Computed values

| compound | symmetry | functional | magnetization M [Bohr magnetons per atom] |
|---|---|---|---|
| Ba3Bi2O | Cmcm | r2SCAN+rVV10 | 0.00 |